Computed values

Ge diffusion along the coincidence interface between Cu (111) and the Ta-terminated (0001) face of WC-type TaN, 4:3 heterointerface supercell, azimuthal angle 30°, misfit strain of -0.6% and -0.6% accommodated in TaN
functional: r2SCAN meta-GGA
remark: this method missed its lab check; an idealized interface; may depend on the cell's width
Ge interstitial(cy) migration barrier along [-101]: 0.28 eV
Ge interstitial(cy) migration barrier along [1-21]: 0.28 eV